Computed values

1. Ga3AlP4 (space group P-43m), interstitial Pt, an ordered alloy: r2SCAN meta-GGA (remark: the spin is unsure; a lower state may be missing) unpaired electron count at charge +2 0.0, unpaired electron count at charge +1 1, unpaired electron count at charge 0 0.0, on-site magnetic moment of Pt in the +1 charge state, integrated over the PAW sphere 0.19 μB
2. ZnInGaO4 (space group R3m, No. 160), P-on-Ga substitution (PGa), ordered model, charge +2, no free-carrier scattering, 1e20 defects/cm³: PBEsol (partly with r2SCAN force constants) + T-matrix and Boltzmann transport (remark: the same calculation in r2SCAN missed its lab check on dopants that give free carriers; the defect's scattering is probably a little low; the real, disordered material conducts heat much less well) κph(300 K) along c 15.4 W/m·K